Calculated properties

At the ωB97X-D3(BJ) level, gaseous SeI2⁺ (doublet, cation of: selenium diiodide) shows a Se–I interatomic distance (central atom to ligand) of 2.412 angstrom and a ∠I–Se–I of 105 degrees.